Within transition-state theory on r2SCAN+rVV10, the reaction ZnEt2 → C4H9Zn* + H* (by C-H scission; ZnEt2 = diethylzinc) at a full inhibitor layer of butanethiol (bound by BuSH → C4H9S* + ½ H2; 5.9 per nm²), less one molecule per cell, on pristine Mo(110) (cell footprint 1.54 nm², gas pressure set to 10 Pa) (remark: not checked against measurements; from a constrained structure, not a true saddle; other bonds change too; the top may be a constrained point on the way into the layer; with estimated vibrations) is found to have an activation energy for reaction out of the adsorbed state from the Arrhenius equation at 250 °C of 0.04 eV, a log10 of the prefactor of the reaction from the adsorbed state in s⁻¹ at 250 °C of 12.1, a log10 of the rate constant from the adsorbed state in s⁻¹ at 250 °C of 11.7, a log10 of the back-reaction rate constant in s⁻¹ at 250 °C of -4.8 and a log10 of the reaction probability at 250 °C of -2.8.
Within transition-state theory on optB88-vdW//r2SCAN+rVV10, the reaction HfCpCl3 → Hf(C5H5)Cl2* + Cl* (HfCpCl3 = trichloro(cyclopentadienyl)hafnium) at a full inhibitor layer of butanethiol (bound by BuSH → C4H9S* + ½ H2; 6.1 per nm²) on bare W(110) (1.48 nm² cell, gas at 10 Pa) (remark: not checked against measurements; from a constrained structure, not a true saddle; its electronic state is in doubt; the final products' energy is unknown; with estimated vibrations) is found to have a log10 of the net turnover frequency in s⁻¹ at 150 °C, neglecting competing reactions of -62.0, a log10 of the net turnover frequency in s⁻¹ at 250 °C, neglecting competing reactions of -50.5 and a log10 of the net turnover frequency in s⁻¹ at 350 °C, neglecting competing reactions of -42.7.
The reaction Co(C5H5)* + H2 → CoH* + CpH on amorphous SiO2 with 4.1 OH per nm², carrying the product of O-H* + CoCp2 → O-Co(C5H5)* + CpH (1.45 nm² cell) was studied in HSE06-D3(BJ)//r2SCAN+rVV10 (remark: not checked against measurements; a spin crossing wasn't calculated; one patch of a glass that a learned potential made; the precursor's own reaction is doubtful; the slab has a lower form), where its activation energy Ea referenced to the adsorbed state equals 0.93 eV and its TS energy relative to separated reactants equals 0.93 eV.
Within transition-state theory on rev-vdW-DF2//r2SCAN+rVV10, Si3H8 adsorbed on clean Si0.5Ge0.5(100)-p(2×2) with buckled dimers (1.22 nm² supercell) (remark: not checked against measurements; one random arrangement of the alloy) is found to have an Ea(molecular desorption, 250 °C) in the Arrhenius rate law of 0.63 eV, a log10 of the rate constant for non-dissociative desorption in s⁻¹ at 150 °C of 9.5, a log10 of the rate constant for non-dissociative desorption in s⁻¹ at 250 °C of 11.0, a log10 of the rate constant for non-dissociative desorption in s⁻¹ at 350 °C of 11.9 and a log10 of the rate constant for non-dissociative desorption in s⁻¹ at 450 °C of 12.6.
The reaction O-H* + MoO2Cl2 → O-MoO2Cl* + HCl at a full inhibitor layer of octylphosphonic acid (bound by OctPO3H2 → OctPO3H2*; 4.5 per nm²), less one molecule per cell, on amorphous Al2O3 with 7.2 OH/nm² (cell footprint 1.11 nm², gas pressure set to 10 Pa) was studied in transition-state theory on HSE06-D3(BJ)//r2SCAN+rVV10 (remark: not checked against measurements; from a constrained structure, not a true saddle; one patch of a glass that a learned potential made; the reference layer relaxed to a lower form; the slab has a lower form; the top may be a constrained point on the way into the layer; with estimated vibrations), where its log10 of the net turnover frequency in s⁻¹ at 250 °C, neglecting competing reactions equals -3.0, its log10 of the net turnover frequency in s⁻¹ at 400 °C, neglecting competing reactions equals -2.4 and its log10 of the net turnover frequency in s⁻¹ at 550 °C, neglecting competing reactions equals -2.0.
Within HSE06-D3(BJ)//r2SCAN+rVV10, the reaction Si-H* + Hf(MeCp)2Me(OMe) → Si-OMe* + HfH(MeCp)2Me (Hf(MeCp)2Me(OMe) = methoxo(methyl)bis(methylcyclopentadienyl)hafnium) on H-terminated Si(100)-(2×1), one H per surface dimer atom (1.18 nm² supercell) (remark: r2SCAN+rVV10 missed its lab check on barriers; a higher saddle may lie on the way; an unconfirmed saddle) is found to have an activation energy Ea referenced to the adsorbed state of 1.45 eV and a TS energy relative to separated reactants of 0.61 eV.
Within r2SCAN+rVV10, the reaction MoH2(C5H5)* + H2 → MoH3(C5H5)* + H* (with that H on an atom that held the fragment) on amorphous Si3N4 with 4.3 NH2 and 4.3 NH per nm², carrying the product of N-H* + MoCp2H2 → N-MoH2(C5H5)* + CpH (1.16 nm² supercell) (remark: one patch of a glass that a learned potential made; the slab has a lower form) is found to have a H–N separation at the saddle point for the bond that forms of 1.38 Å, a Mo–H separation at the saddle point for the bond that forms of 1.90 Å, a H-H distance at the transition state, for a bond that the reaction breaks of 0.98 Å, a lower bound on the saddle-point imaginary frequency of 1037 1/cm and a ZPE(TS) − ZPE(separated reactants) of 0.12 eV.
The reaction RuO4 → RuO3* + O* at a full inhibitor layer of octylphosphonic acid (bound by OctPO3H2 → PC8H18O3* + ½ H2; 5.7 per nm²), less one molecule per cell, on bare Ru(0001) (1.57 nm² cell) was studied in rev-vdW-DF2//r2SCAN+rVV10 (remark: not checked against measurements; a structure isn't fully relaxed; from a constrained structure, not a true saddle; other bonds change too; the reference layer relaxed to a lower form; the top may be a constrained point on the way into the layer), where its TS energy relative to separated reactants equals -0.85 eV and its inhibitor-induced shift in transition-state energy (inhibited minus uninhibited surface, each at its best site) equals 3.69 eV.
The reaction O-H* + Hf(NEtMe)4 → O-Hf(NEtMe)3* + HNEtMe (Hf(NEtMe)4 = tetrakis(ethylmethylamido)hafnium) on hydroxylated wurtzite ZnO(0001), with 5.6 bridging OH per nm² (1.08 nm² cell) was studied in r2SCAN+rVV10 (remark: other bonds change too; the polar slab has an unscreened field), where its d_Hf-O (new bond, product state) equals 1.88 Å.
Within optB88-vdW//r2SCAN+rVV10, the reaction [C2H5O]* + MoO2Cl2 → Cl* + [C2H5O]MoO2Cl at a full inhibitor layer of ethanol (bound by EtOH + OH* → C2H5O* + H2O; 3.4 per nm²), less one molecule per cell, on a-MoO3 with 4.1 OH/nm² (Mo native oxide model) (1.46 nm² supercell) (remark: not checked against measurements; from a constrained structure, not a true saddle; one patch of a glass that a learned potential made; the constraint may raise the top; the products lie above the transition state) is found to have a TS energy relative to separated reactants of -0.44 eV.
Within transition-state theory on rev-vdW-DF2//r2SCAN+rVV10, the reaction [C5H8N]* + Ru(EtCp)2 → EtCp* + [C5H8N]Ru(EtCp)* (Ru(EtCp)2 = bis(ethylcyclopentadienyl)ruthenium) at a full inhibitor layer of pentanenitrile (bound by BuCN → C5H8N* + ½ H2; 2.8 per nm²), less one molecule per cell, on pristine (100) surface of TiN (cell footprint 1.78 nm², gas pressure set to 10 Pa) (remark: not checked against measurements; from a constrained structure, not a true saddle; its electronic state is in doubt; the constraint may raise the top; with estimated vibrations) is found to have a log10 of the rate constant from the adsorbed state in s⁻¹ at 250 °C of -14.7.
The reaction O-[C3H9Si]* + Hf(NMe2)4 → O-Hf(NMe2)3* + [C3H9Si]NMe2 (Hf(NMe2)4 = tetrakis(dimethylamido)hafnium) at a full inhibitor layer of (dimethylamino)trimethylsilane (bound by SiMe3(NMe2) + H* → SiC3H9* + C2H7N; 2.3 per nm²), less one molecule per cell, on hydroxylated rutile SnO2(110), with 4.7 terminal OH and 4.7 bridging OH per nm² (1.29 nm² cell, gas at 10 Pa) was studied in transition-state theory on r2SCAN+rVV10 (remark: not checked against measurements; from a constrained structure, not a true saddle; other bonds change too; sensitive to the slab's thickness; with estimated vibrations), where its log10 of the net turnover frequency in s⁻¹ at 150 °C, neglecting competing reactions equals -28.0, its log10 of the net turnover frequency in s⁻¹ at 250 °C, neglecting competing reactions equals -23.7 and its log10 of the net turnover frequency in s⁻¹ at 350 °C, neglecting competing reactions equals -20.7.
H2 adsorbed on amorphous Ta2O5 at an OH density of 4.7 per nm² on which Ru(dmpd)2 has reacted with a surface O-H* to give O-Ru(dmpd)* and Hdmpd (cell footprint 1.27 nm², gas pressure set to 10 Pa) was studied in transition-state theory on ωB97M-V//r2SCAN+rVV10 (remark: not checked against measurements; one patch of a glass that a learned potential made; the precursor's own reaction is doubtful; the reference surface relaxed to a lower form; the slab has a lower form), where its lg θeq for molecular adsorption at 250 °C, with no reactions considered equals -6.7.
The reaction PH2(tBu) → PH(tBu)* + H* (PH2(tBu) = (tert-butyl)phosphine) on Ge(100)-(2×1), with one H on each dimer atom (1.28 nm² cell, gas at 10 Pa) was studied in transition-state theory on HSE06-D3(BJ)//r2SCAN+rVV10 (remark: r2SCAN+rVV10 missed its lab check on sticking probabilities; the product can fall back, so it assumes a further step that takes 1 s), where its log10 of the net turnover frequency in s⁻¹ at 150 °C, neglecting competing reactions equals -8.4, its log10 of the net turnover frequency in s⁻¹ at 250 °C, neglecting competing reactions equals -8.9, its log10 of the net turnover frequency in s⁻¹ at 350 °C, neglecting competing reactions equals -9.6 and its log10 of the net turnover frequency in s⁻¹ at 450 °C, neglecting competing reactions equals -10.1.
Within transition-state theory on optB88-vdW//r2SCAN+rVV10, HfCl4 adsorbed on a full inhibitor layer of butanethiol (bound by BuSH → C4H9S* + H*; 3.6 per nm²) on bare CoSi2(111), ending in a Si-Co-Si trilayer (1.10 nm² cell, gas at 10 Pa) (remark: not checked against measurements; with estimated vibrations) is found to have a lg θeq for molecular adsorption at 250 °C, with no reactions considered of -8.1.
The reaction O-H* + MoCl5 → O-MoCl4* + HCl on GaN(0001) with 75% of the surface Ga atoms bearing OH and 25% bearing H2O (1.05 nm² supercell) was studied in rev-vdW-DF2//r2SCAN+rVV10 (remark: r2SCAN+rVV10 missed its lab check on barriers; a higher saddle may lie on the way; a lower, reacted state exists; includes a surface proton's move; other bonds change too; the polar slab has an unscreened field; the slab has a lower form), where its activation energy Ea referenced to the adsorbed state equals 1.16 eV.
Within rev-vdW-DF2//r2SCAN+rVV10, HfCl4 adsorbed on a full inhibitor layer of benzoic acid (bound by PhCOOH → C7H5O2* + ½ H2; 5.4 per nm²) on pristine Cu(111) (1.48 nm² supercell) (remark: not checked against measurements) is found to have a molecular ΔE_ads (negative for binding) of -0.34 eV.
Within r2SCAN+rVV10, the reaction Ru(chd)(CO)3 → C9H7O3Ru* + H* (by C-H scission; Ru(chd)(CO)3 = tricarbonyl(1,3-cyclohexadiene)ruthenium) on amorphous WO3 with an OH density of 4.1 nm⁻², as a model of native W oxide (1.46 nm² supercell) (remark: an unconfirmed saddle; one patch of a glass that a learned potential made) is found to have a lower bound on the saddle-point imaginary frequency of 1242 1/cm.
The reaction Ru(PhEt)(Et-chd) → Ru(Et-chd)* + PhEt* (Ru(PhEt)(Et-chd) = (1-ethyl-1,4-cyclohexadiene)(ethylbenzene)ruthenium) on pristine Co(0001) (cell footprint 1.47 nm², gas pressure set to 10 Pa) was studied in transition-state theory on rev-vdW-DF2//r2SCAN+rVV10 (remark: this method missed its lab check on sticking probabilities; from a constrained structure, not a true saddle; with estimated vibrations), where its log10 of the back-reaction rate constant in s⁻¹ at 250 °C equals 5.0 and its log10 of the reaction probability at 250 °C equals 0.0.
(dimethylamino)dimethyl(octyl)silane adsorbed on amorphous HfO2 with 6.7 OH per nm² (2.39 nm² cell, gas at 10 Pa) was studied in transition-state theory on rev-vdW-DF2//r2SCAN+rVV10 (remark: not checked against measurements; includes a rearrangement of the surface; one patch of a glass that a learned potential made), where its lg θeq for molecular adsorption at 250 °C, with no reactions considered equals -1.8.
The initial uptake of MoO2Cl2 with no inhibitor on Si(100)-(2×1), with one NH2 and one H on each dimer, and every NH2 on the same side of the row versus amorphous HfO2 with 6.7 OH per nm² (under 10 Pa of precursor) was studied in transition-state theory on HSE06-D3(BJ)//r2SCAN+rVV10 (no better than guessing on published processes) (remark: r2SCAN+rVV10 missed its lab check on sticking probabilities; first steps on ideal surfaces, not a film's selectivity; one patch of a glass that a learned potential made; this approach missed its lab check on selectivity), where its common logarithm of the ratio of the uptake rate on nitrided Si to that on HfO2 at 250 °C equals -0.1, its common logarithm of the ratio of the uptake rate on nitrided Si to that on HfO2 at 400 °C equals -0.4 and its common logarithm of the ratio of the uptake rate on nitrided Si to that on HfO2 at 550 °C equals -1.1.
Within transition-state theory on r2SCAN+rVV10, (2,4-dimethylpentadienyl)(ethylcyclopentadienyl)ruthenium adsorbed on hydroxylated monoclinic ZrO2 (-111) surface with a bridging OH density of 4.5 nm⁻² (1.33 nm² supercell) (remark: not checked against measurements) is found to have an Ea(molecular desorption, 250 °C) in the Arrhenius rate law of 0.94 eV, a log10 of the frequency factor for molecular desorption in s⁻¹ at 250 °C of 18.1, a log10 of the rate constant for non-dissociative desorption in s⁻¹ at 150 °C of 7.0, a log10 of the rate constant for non-dissociative desorption in s⁻¹ at 250 °C of 9.1, a log10 of the rate constant for non-dissociative desorption in s⁻¹ at 350 °C of 10.5 and a log10 of the rate constant for non-dissociative desorption in s⁻¹ at 450 °C of 11.6.
Within r2SCAN+rVV10, the reaction Mo(C6H6)2 → C12H11Mo* + H* (by C-H scission) on wurtzite CoO(0001) with 5.7 bridging OH per nm² (a model of cobalt's native oxide) (1.40 nm² cell) (remark: this method missed its lab check on barriers; a lower path may exist; a structure isn't fully relaxed) is found to have a TS energy relative to separated reactants of 1.04 eV.
The reaction MoOCl4 → MoCl4* + O* on pristine (100) surface of TiC (1.21 nm² supercell) was studied in RPBE//r2SCAN+rVV10 (remark: r2SCAN+rVV10 missed its lab check on barriers), where its activation energy Ea referenced to the adsorbed state equals 1.78 eV and its TS energy relative to separated reactants equals 0.15 eV.